DFT (r2SCAN) predicts that LaNi5P3 (space group Cmcm) has an elastic constant C44 of 56.9 GPa, an elastic constant C55 of 85.2 GPa and an elastic constant C66 of 74.7 GPa.